ScHfRhZn [#216], point defect V_Zn×, 32-atom cell, from the pure elements by r²SCAN => formation energy 1.0 eV
Ta₃Cr₈Ga [#156], point defect V_Cr× (site 1 of 4), 36-atom cell, from the pure elements by r²SCAN+rVV10 => formation energy 3.0 eV